Calculated properties

With RPBE//r2SCAN+rVV10, we obtain for the etch step (*Ge)SiHCl2 + H(g) → *Ge• + SiH2Cl2(g) (H• breaking the last Si-Ge back bond, from the Si side) on Ge(111) covered by 1 ML H (one per top Ge atom) (1.25 nm² cell) (remark: r2SCAN+rVV10 missed its lab check on barriers; any barrier to the etchant's arrival is left out; its electronic state is in doubt; semilocal DFT tends to lower or remove radicals' barriers; the saddle covers only a later part of the step) an activation barrier relative to the initial state of 0.09 eV, a transition state energy with respect to the separated reactants of -0.89 eV and an effective activation energy Ea,eff (largest uphill climb from any state to a later one, desorption included) of 0.09 eV.